First-principles data

We ran LAK on r2SCAN geometries on an O atom (bonded to 1 In and 2 Ga; 3.43 Å from the defect) at an O vacancy (charge 0; the missing O was bonded to 1 In and 2 Zn; nearest metals Zn at 1.9 Å, In at 1.9 Å, Zn at 2.3 Å, Ga at 2.8 Å and Ga at 3.0 Å) in InGaZnO$_{4}$ in the amorphous state (remark: such values missed their lab check; a learned potential made the glass) and found that its nuclear quadrupole coupling constant C_Q of ¹⁷O is 5.10 MHz.